DFT results

- tetragonal CuGa3As2Se2 (space group P-4m2), neutral vacancy on the Se sublattice (V_Se), Se-rich: DFT-r2SCAN defect formation energy 3.10 eV
- CdZnTe2 (space group I-42d): r2SCAN+rVV10 density 5.72 g/cm³, energy above competing phases 3 meV/atom, cohesive energy 2.51 eV/atom
- Cu2CdGeTe2Se2 (space group Fmm2): DFT-HSE06 computed least direct gap 0.61 eV, computed band gap with spin-orbit coupling 0.49 eV
- NaAgF4 (space group I4/mcm): DD-RSH-CAM with spin-orbit coupling computed band gap 6.75 eV
- orthorhombic Pd4GaSi (space group Pnma), (2 1 0) surface: DFT-r2SCAN surface energy 1.43 J/m²
- tetragonal LiCd2InTe4 (space group I-42m), (1 0 2) surface: r2SCAN+rVV10 surface energy 0.41 J/m²
- trigonal CsK2Ho(PO4)2 (space group P-3m1): DD-RSH-CAM (remark: 4f levels left out) computed band gap by DD-RSH-CAM 9.38 eV
- BiGaTe2 (space group R3m): r2SCAN+rVV10 elongation of the equilibrium shape 1
- orthorhombic CrOF (space group Pmmn), start: r²SCAN: G0W0 from r2SCAN band gap by G0W0 from r2SCAN 3.75 eV, least direct gap within one spin by G0W0 from r2SCAN 3.75 eV, splitting of the conduction edge between the spins by G0W0 from r2SCAN 0.00 eV, splitting of the valence edge between the spins by G0W0 from r2SCAN 0.00 eV
- triclinic ordered Sb2Se2.625S0.375 (space group P-1), Ca on the Sb site (Ca_Sb): r2SCAN+rVV10, against HSE06's band edges defect's donor level, below the conduction-band bottom 1.19 eV, defect's acceptor level, above the valence-band top 0.28 eV, defect's deepest level, from the nearer band edge 0.28 eV
- monoclinic ordered AgAlTe0.5Se1.5 (space group C2): r2SCAN+rVV10 binding energy of a hydrogen-like donor 30.0 meV, orbital radius of a hydrogen-like donor 27.5 Å, static permittivity that screens a point charge 8.7
- cubic NiZnSn (space group F-43m), (2 1 0) surface, no spin: DFT-r2SCAN work function 4.38 eV
- CuAu-type In0.5Ga0.5As, (1 0 0) surface: HSE06, as a correction to r2SCAN+rVV10 ionisation energy by HSE06 5.17 eV, electron affinity by HSE06 at the most stable face 4.46 eV
- Sc8Al7CrF48 (space group R-3): DFT-r2SCAN volume 13.4 Å³ per atom
- tetragonal LiBaN (space group P4_2/mmc), (1 0 0) surface: DFT-r2SCAN work function 1.64 eV
- monoclinic MgZn2Te3 (space group Cc): DFT-r2SCAN density 4.93 g/cm³, energy above competing phases 13 meV/atom, cohesive energy 2.63 eV/atom
- Sc3S2 (space group P63mc): r2SCAN+rVV10 volume 19.4 Å³ per atom
- trigonal Er2O2Se (space group P-3m1): the free ion's multiplets free f ion's effective moment at 300 K 9.6 μB
- monoclinic BaCu10P4 (space group C2/m): DFT-PBEsol energy of formation -0.28 eV per atom
- rhombohedral FeCo3Ni3 (space group R3m): DFT-r2SCAN largest atomic moment 2.88 μB, magnetisation 1.61 T, size of the spin polarisation at Fermi level 66 %, lead of parallel spins over the best other order 11 meV per magnetic atom
- tetragonal LiInTe2 (space group I-42d): the study of doping limits (r2SCAN, against HSE06's band edges) n-type doping limit below the conduction-band bottom 0.32 eV, p-type doping limit above the valence-band top 0.39 eV, lower doping limit 0.32 eV
- triclinic MgAg7Zn4 (space group P-1), (-1 2 1) surface: RPBE adsorption energy of whole O2 in RPBE -1.20 eV
- tetragonal FeVSbO6 (space group P4_2nm), (1 0 0) surface: r2SCAN+U+rVV10 surface energy 1.50 J/m²
- Nb2Te (space group C2/m): r2SCAN+rVV10 volume 20.9 Å³ per atom